According to r2SCAN+rVV10, cubic RbAgSiTe3 (space group P2_13) has a mean atomic volume of 36 Å^3/atom.
According to r²SCAN, monoclinic In8Sn2O15(1 0 -1) surface (space group C2/c) has a work function of 4.2 eV.